Simulation summary

SrMn2As2 [P-3m1], +0.8% biaxial strain in the (0001) plane | PBE | perpendicular strain ε⊥ along the (0001) normal -0.407 %
ordered Mg0.2Zn0.8S [R3m, #160], -1.5% equibiaxial strain in (0001) | PBE | perpendicular strain ε⊥ along the (0001) normal 0.949 %
ScZnAlO4 [R3m, #160], -3.6% equibiaxial strain in (0001) | PBEsol | perpendicular strain ε⊥ along the (0001) normal 3.035 %
ordered Pd2Ge0.5Si0.5 [P-6, #174], -1.5% equibiaxial strain in (0001) | PBEsol | perpendicular strain ε⊥ along the (0001) normal 2.613 %
MoSeTe [P-6m2], +1.2% biaxial strain in the (0001) plane | rev-vdW-DF2 | perpendicular strain ε⊥ along the (0001) normal -0.592 %
MgB2ZrO6 [R-3], -2.25% biaxial strain in the (0001) plane | PBEsol | perpendicular strain ε⊥ along the (0001) normal 2.151 %
CrZrCN [R3m, #160], -0.5% equibiaxial strain in (0001) | PBEsol (remark: not the ground state) | perpendicular strain ε⊥ along the (0001) normal 0.318 %
ordered Mg0.5Cd0.5S [R-3m, #166], +1.5% equibiaxial strain in (0001) | PBE | perpendicular strain ε⊥ along the (0001) normal -1.071 %
zirconium disulphide [P-3m1, #164], -0.75% equibiaxial strain in (0001) | PBE+D3(BJ) | perpendicular strain ε⊥ along the (0001) normal 0.290 %
TiAsCl [P3m1], +1% biaxial strain in the (0001) plane | PBE+D3(BJ) | perpendicular strain ε⊥ along the (0001) normal -0.437 %
1T-iridium ditelluride, +1% equibiaxial strain in (0001) | PBE+D3(BJ) | perpendicular strain ε⊥ along the (0001) normal -0.999 %
GaAlO3 [R3c, #161], +0.8% equibiaxial strain in (0001) | PBE | perpendicular strain ε⊥ along the (0001) normal -0.458 %
Hf2TiSe4Te2 [P3m1, #156], +0.8% equibiaxial strain in (0001) | r2SCAN+D3(BJ) | perpendicular strain ε⊥ along the (0001) normal -0.368 %
GeSi7C8 [R3m], +0.8% biaxial strain in the (0001) plane | r²SCAN | perpendicular strain ε⊥ along the (0001) normal -0.144 %
Bi2RuFeO6 [R3, #146], -1.6% equibiaxial strain in (0001) | PBE | perpendicular strain ε⊥ along the (0001) normal 2.531 %
Co5Ag2Cu [P3m1, #156], -2.25% equibiaxial strain in (0001) | PBEsol | perpendicular strain ε⊥ along the (0001) normal 1.581 %
ordered Cd0.5Zn0.5O [P3m1, #156], -1% equibiaxial strain in (0001) | PBEsol | perpendicular strain ε⊥ along the (0001) normal 0.999 %
TiNb3Al2C2 [P-3m1, #164], +1% equibiaxial strain in (0001) | PBE | perpendicular strain ε⊥ along the (0001) normal -0.729 %
ScGaO3 [R3c, #161], +2% equibiaxial strain in (0001) | PBE | perpendicular strain ε⊥ along the (0001) normal -1.622 %
Fe2Co4InAl [R-3m, #166], +1.2% equibiaxial strain in (0001) | PBEsol | perpendicular strain ε⊥ along the (0001) normal -0.815 %
Y2SSe2 [P-6m2, #187], -1% equibiaxial strain in (0001) | PBEsol | perpendicular strain ε⊥ along the (0001) normal 0.176 %
ordered In0.5Ga0.5N [P3m1, #156], -0.75% equibiaxial strain in (0001) | LDA | perpendicular strain ε⊥ along the (0001) normal 0.457 %
Fe2PdMn [P3m1, #156], +2% equibiaxial strain in (0001) | PBEsol (remark: not the ground state; doubtful) | perpendicular strain ε⊥ along the (0001) normal -0.991 %
magnesium metagermanate [R32, #155], +2.4% equibiaxial strain in (0001) | PBEsol | perpendicular strain ε⊥ along the (0001) normal -1.317 %